Computed values

Task: estimate the EAM (force field) result for Pt3Ni2Au in P4/mmm (remark: without LO-TO splitting).
Answer: highest zone-center phonon 236 cm-1

Task: estimate the DFT (PBEsol) result for Sr6S5Se in #12 (remark: without LO-TO splitting).
Answer: highest zone-center phonon 237 cm-1

Task: estimate the PET-MAD-S 1.6 (machine-learned potential) result for Ag2AlF5 in Immm (remark: without LO-TO splitting).
Answer: highest zone-center phonon 603 cm-1

Q: What does PET-MAD-S 1.6 (machine-learned potential) give for Ca2C2At in C2/c (remark: without LO-TO splitting)?
A: The highest zone-center phonon is 1718 cm-1.

Q: What does PET-OMat-S (machine-learned potential) give for Rb2CdSbH in #11 (remark: without LO-TO splitting)?
A: The highest zone-center phonon is 1165 cm-1.

Task: estimate the MACE-MPA-0 (machine-learned potential) result for Y8RuCu2 in C2/m (remark: without LO-TO splitting).
Answer: highest zone-center phonon 170 cm-1

Task: estimate the PET-OMAD-S (machine-learned potential) result for YAlC (yttrium aluminum carbide) in #63 (remark: without LO-TO splitting).
Answer: highest zone-center phonon 603 cm-1

Q: What does PET-MAD-S 1.6 (machine-learned potential) give for Pd8As2P in #12 (remark: without LO-TO splitting)?
A: The highest zone-center phonon is 278 cm-1.

Q: What does PET-OMAD-S (machine-learned potential) give for HfPt2 in I4/mmm (remark: without LO-TO splitting)?
A: The highest zone-center phonon is 155 cm-1.

Task: estimate the MACE-MPA-0 (machine-learned potential) result for intermetallic SrYGa4 in #119 (remark: without LO-TO splitting).
Answer: highest zone-center phonon 227 cm-1

Q: What does PET-MAD-S 1.6 (machine-learned potential) give for intermetallic Ta2WAl in #123 (remark: without LO-TO splitting)?
A: The highest zone-center phonon is 293 cm-1.

Q: What does rVV10 give for KOsOCl4 in C2/m (remark: without LO-TO splitting)?
A: The highest zone-center phonon is 712 cm-1.

Task: estimate the MACE-MPA-0 (machine-learned potential) result for LaBiO3 in Pnma (remark: without LO-TO splitting).
Answer: highest zone-center phonon 521 cm-1

Q: What does DFT (PBEsol) give for intermetallic YTiIr2Al in #119 (remark: without LO-TO splitting)?
A: The highest zone-center phonon is 360 cm-1.

Task: estimate the SevenNet-0 (machine-learned potential) result for intermetallic MnCu2Ga in #225 (remark: without LO-TO splitting).
Answer: highest zone-center phonon 183 cm-1

Task: estimate the PET-OMAD-S (machine-learned potential) result for SrAg2AlSe4 (strontium silver aluminum selenide) in #23 (remark: without LO-TO splitting).
Answer: highest zone-center phonon 345 cm-1

Task: estimate the DFT (PBEsol) result for SrPt2CuSi2 (strontium platinum copper silicide) in #164 (remark: without LO-TO splitting).
Answer: highest zone-center phonon 345 cm-1

Q: What does DFT (PBEsol) give for intermetallic NiAg2Al4 in #107 (remark: without LO-TO splitting)?
A: The highest zone-center phonon is 301 cm-1.

Task: estimate the MACE-MPA-0 (machine-learned potential) result for intermetallic Sc4IrCoNi2 in #166 (remark: without LO-TO splitting).
Answer: highest zone-center phonon 234 cm-1

Task: estimate the PET-MAD-S 1.6 (machine-learned potential) result for Cs3H2F in #139 (remark: without LO-TO splitting).
Answer: highest zone-center phonon 600 cm-1

Q: What does DFT (PBEsol) give for intermetallic ZrRuAl in #189 (remark: without LO-TO splitting)?
A: The highest zone-center phonon is 349 cm-1.

Task: estimate the EAM (force field) result for intermetallic Fe5Pt2Pd2Ni in #99 (remark: without LO-TO splitting).
Answer: highest zone-center phonon 287 cm-1

Q: What does DFT (PBEsol) give for YCuSTe in #14 (remark: without LO-TO splitting)?
A: The highest zone-center phonon is 308 cm-1.

Q: What does rVV10 give for BiTeSe4 in #2 (remark: without LO-TO splitting)?
A: The highest zone-center phonon is 189 cm-1.